{"compound": "PdTe2", "space_group": "P-3m1", "system": "neutral Te-on-Pd antisite, 27-atom cell, Pd-rich", "method": "DFT-PBEsol", "formation enthalpy [eV]": 2.34}
{"compound": "MoW2", "space_group": "P-3m1", "system": "neutral W-site vacancy (V(W)), Mo-rich limit, 27-atom supercell", "method": "DFT-PBE", "formation enthalpy [eV]": 3.15}
{"compound": "ordered In0.75Ga0.25As", "space_group": "P-43m", "system": "neutral In antisite on the As site (In(As)), supercell size: 32 atoms", "method": "DFT-PBE", "average outward movement of the atoms coordinating the defect site [Å]": 0.113, "largest host-atom relaxation distance [Å]": 0.137}
{"compound": "TiSSe", "system": "As substituting for S in a sheet, 25% As", "method": "DFT (LDA)", "remark": "doubtful: the average over energy may be far from the value at the Fermi level itself, and can even change the other way", "electronic DOS in a window of about ±0.4 eV centered on the Fermi energy [states/eV per atom]": 0.332}
{"compound": "CGeSi4Sn2", "space_group": "Cm", "method": "PET-OMAD-S (machine-learned potential)", "bulk elastic modulus [GPa]": 80}
{"compound": "CNbTa", "space_group": "P2/m", "system": "Hf at the Ta position (Hf(Ta)) (site 1 of 2), sublattice concentration 1/8", "method": "DFT-PBE", "electronic DOS in a window of about ±0.4 eV centered on the Fermi energy [states/eV per atom]": 0.412}
{"compound": "ordered RbSn2Cl2.5Br2.5", "space_group": "Cm", "method": "DFT-PBEsol", "remark": "doubtful", "hole effective mass (harmonic mean over directions) [m₀]": 1.950}
{"compound": "rock-salt manganese(II) oxide", "space_group": "Fm-3m", "system": "(001) surface, film thickness 13.3 Å", "method": "rigid-ion Morse (force field)", "remark": "not the ground state", "surface energy [J m-2]": 0.96}